Calculated properties

RuSi (B2) at Si richness 1 | VASP (PBEsol) | average work function 5.07 eV | spread in work function 14 meV | average of the surface stress 4.94 N/m
Al3Sc (L12) at Sc richness 0.56 | GGA-PBE | average work function 4.06 eV | average of the surface stress 1.31 N/m